Compound  Space group  System  Functional  Remark  Result
bixbyite indium oxide  Ia-3  Y(In) defect, on In bonded to 6 O at 2.19 Å on average, magnetization 1 μB per cell at charge +1 and 0 μB per cell at charge 0  HISS  the host also self-traps holes; from an extrapolated curve; such barriers missed their lab check, and real ones can be far lower  classical hole trapping barrier from configuration-coordinate potential energy curves, defect charge 0 before capture 0.08 eV; Marcus-theory energy barrier to hole capture, initial charge 0 0.10 eV
otherwise H-passivated Ge(110) surface  -  reaction Si(SiH3)4(g) → Si(SiH3)3* + SiH3* (dissociative adsorption) at two bonded surface atoms (bare Ge and bare Ge), in-plane supercell area 1.36 nm²  rev-vdW-DF2//r²SCAN+rVV10  r2SCAN+rVV10 missed its lab check on barriers  ΔE‡ (from the adsorbed state) 1.04 eV; apparent barrier referenced to separated reactants 0.53 eV; activation energy for the back reaction 1.95 eV; overall energy barrier (largest rise from any state to a later one) 1.04 eV